First-principles data

HSEsol gives a (010)-oriented AuSn3Sb surface in #14 (8.9 Å thick) a work function of 4.29 eV.